The reaction Ga-O + H2S → Ga-SH + H-O of one molecule with one Ga-O bond in Ga2O3 glass (at one 2.01 Å bond picked as typical, with the attacked Ga bonded to 6 O, and the leaving O to 3 Ga at angles of 107° and 131° to the bond) was studied in r²SCAN on r²SCAN+rVV10 geometries (remark: the same calculation in r2SCAN+rVV10 missed its lab check on reaction energies; a learned potential made the glass; other bonds change too; the search is unsure in glasses with a metal), where its Δ_rE relative to the infinitely separated molecule and glass, negative if exoergic equals 1.64 eV.
Cl loss from SiH2Cl2* to give SiH2Cl* and Cl* on the Si-terminated (10-12) facet of NbSi2 already carrying 6.5 Br adatoms per nm² (1.53 nm² cell) was studied in RPBE//rev-vdW-DF2 (remark: the surface itself rearranges; the layer rearranges into a higher form than its reference, and a lower one may exist; only an estimate, as no saddle converged), where its E_a of the reverse step, with the products adsorbed apart as the reference equals 0.69 eV and its saddle-point energy with respect to the gaseous reactant equals 2.22 eV.